Computed values

1. SrCu₂Ga₃ (P6/mmm, no. 191), on the lattice of SrPd2Ga3: PBEsol electron-phonon resistivity at 300 K 14 μΩ cm
2. W₃C₂ (R3̄c, no. 167): PBEsol electron-phonon resistivity at 300 K 61 μΩ cm
3. ZrVB₄ (P6/mmm, no. 191), 2 + 2 superlattice: r²SCAN electron-phonon resistivity at 300 K 13 μΩ cm
4. CaMgPd₂Si₂ (P3̄m1, no. 164), on the lattice of CaMgPd2Ga2: r²SCAN electron-phonon resistivity at 300 K 20 μΩ cm
5. AlCu₃ (Cmmm, no. 65), on the lattice of NiCu3: PBEsol electron-phonon resistivity at 300 K 4 μΩ cm
6. Hf2GaN (R3m), at 5 GPa: r²SCAN electron-phonon resistivity at 300 K 22 μΩ cm
7. Y₂GeSi₂ (Immm, no. 71): r²SCAN electron-phonon resistivity at 300 K 28 μΩ cm
8. Ca₂RhAl₃ (R3̄m, no. 166): PBEsol electron-phonon resistivity at 300 K 20 μΩ cm